First-principles data

At the LAK on r2SCAN geometries level, a Zn atom (bonded to 4 O; 3.95 Å from the defect) at an O vacancy holding one H (charge +1; as H on metal; the missing O was bonded to 2 Ga and 2 Zn; nearest metals Zn at 1.6 Å, Zn at 2.2 Å, Ga at 2.3 Å, Ga at 2.6 Å and Ga at 3.5 Å) in amorphous InGaZnO4 quenched at 3 K/ps (remark: such values missed their lab check; a learned potential made the glass) shows a QCC C_Q for Zn-67 of -13.9 MHz.